DFT results

* alpha-quartz SiO2, Nb_Si defect, charge -1, spin 1, about C2 symmetry, nucleus: O with 1 Si at 1.58 Å and 1 Nb at 2.02 Å, 2.02 Å from the atom with the most spin, mean of 2 alike: DD-PBE0 on HSE06 geometries isotropic part of the ¹⁷O hyperfine tensor 1.74 MHz, oxygen-17 anisotropic hyperfine constant b, defined by A∥ = a + 2b 2.84 MHz, ¹⁷O quadrupole coupling constant -2.85 MHz, net spin within the atom's Voronoi cell 0.100 electrons
* monoclinic HfO2, Cu_Hf defect, charge -1, spin 1, about C1 symmetry, nucleus: O with 1 Cu at 2.12 Å and 3 Hf at 2.13 to 2.23 Å, 2.12 Å from the atom with the most spin: DD-PBE0 on HSE06 geometries (remark: the ground state is unsure) isotropic part of the ¹⁷O hyperfine tensor -21.6 MHz, oxygen-17 anisotropic hyperfine constant b, defined by A∥ = a + 2b -8.68 MHz, ¹⁷O quadrupole coupling constant -2.75 MHz, net spin within the atom's Voronoi cell 0.097 electrons
* alpha-Al2O3, Sb_Al defect, charge -1, spin 1/2, about C3 symmetry, nucleus: O with 3 Al at 1.81 to 1.92 Å and 1 Sb at 2.08 Å, 2.08 Å from the atom with the most spin, mean of 3 alike: HSE06 hybrid DFT isotropic part of the ¹⁷O hyperfine tensor 5.77 MHz, oxygen-17 anisotropic hyperfine constant b, defined by A∥ = a + 2b -3.87 MHz, ¹⁷O quadrupole coupling constant -2.19 MHz, ηQ 0.71, net spin within the atom's Voronoi cell 0.026 electrons, Ns↑ − Ns↓ in the atom's PAW sphere -0.001 electrons